Simulation summary

1. Mo2SSe2Te in P3m1, biaxial ε_∥ = -1.5%, (0001) plane: PBEsol conduction-band effective mass 0.52 mₑ
2. YIn4N5 in R-3m: PBE (remark: doubtful: the gap is so narrow that the bands may be inverted) conduction-band effective mass 0.07 mₑ